Calculated properties

ScGa2PO7 (Cm, no. 8)
functional: LDA
avg. distance from Ga to its 5 NNs: 1.938 Å
avg. distance from Sc to its 5 NNs: 2.032 Å

Hf2TiN3 (P-3m1, no. 164)
functional: PBE
lattice parameter along the a axis: 3.152 Å
c-axis length: 15.36 Å

Mg2SnSiO6 (R3), Ga substituting for Sn, 1 in 4
functional: r²SCAN
lattice parameter along the a axis: 5.002 Å
c-axis length: 13.61 Å
average distance from the impurity site to the 6 nearest atoms: 2.005 Å
change in average atomic volume: -1.214 %

ordered Ge0.1Si0.9 (Cm, no. 8), neutral Ge-on-Si antisite defect (GeSi) (site 2 of 9), supercell size: 30 atoms, chemical potential limit: Ge-rich
functional: PBEsol
E_form: 0.03 eV

ordered Sn0.2Si0.8C (R3m, no. 160), Ge incorporated on the Si sublattice (GeSi) (site 4 of 4), 1/16 substitution
functional: optB88-vdW
remark: doubtful: it includes the strain energy of another functional's geometry
substitution energy E_sub: 1.31 eV

HfSnO4 (110) (C2/m, no. 12), t_film = 11.3 Å
functional: PBEsol
electron affinity χ: 4.93 eV

CuSe2 (001) (Pa-3, no. 205), t_film = 6.0 Å
functional: PBEsol
N(E) within ~0.2 eV of EF: 0.837 states/eV per atom

RhCo4Ni2 (R3m, no. 160)
functional: PBE
ΔHf: 0.05 eV/atom